Formula	Symmetry	Case	Theory	Remark	Result
PrMnB4	Pbam, #55	-	r²SCAN	4f moments left out	highest magnetic moment on any atom 2.62 Bohr magnetons; volume magnetization μ0M 0.00 T; magnitude of the spin polarization at the Fermi level 0.00 %; energy advantage of parallel spin alignment over the best alternative arrangement -39 meV per magnetic atom
NaLa12Sn2VO24	R3, #146	-	r²SCAN	-	mass density 5.71 g/cc; signed distance to the hull of all other phases (positive above) 112 meV per atom; cohesion energy 6.42 eV/atom
Y3Mn4Fe4ScO16	P1, #1	-	r²SCAN	-	mass density 4.85 g/cc; signed distance to the hull of all other phases (positive above) 19 meV per atom; cohesion energy 5.89 eV/atom
KHf4N5	R-3m	-	r²SCAN	-	ΔEf -1.7 eV/atom
AgAl3P2S2	Pmc21	-	r²SCAN	-	volume 21 A^3/atom
MgGa2Si(BO3)4	R-3, #148	neutral O monovacancy, O-rich conditions	r²SCAN	-	defect formation energy 5.3 eV
TiFe40Zn7	Cm	-	r²SCAN	the magnetic order is undecided	net magnetic moment μ 2.1 μB/atom
CoZr2PTe2	R-3m, #166	-	r²SCAN	-	volume 21 A^3/atom
Rh2IrS4	P-1, #2	spin-restricted	r²SCAN+rVV10	-	volume 16 A^3/atom
Li5Al3Se6Br2	I-43m, #217	-	r²SCAN+rVV10	-	theoretical band gap Eg 3.9 eV
silicon carbide	I-43d, #220	-	r²SCAN	-	net magnetic moment μ 0.0 μB/atom
Cr2Ge3O12	C2/c, #15	element: O	r²SCAN+rVV10	-	principal EFG component Vzz at O -12.69 10²¹ V/m²; oxygen quadrupole asymmetry parameter 0.39; CQ(¹⁷O) 7.85 MHz; ¹⁷O ν_NQR (highest-frequency line) 2.29 MHz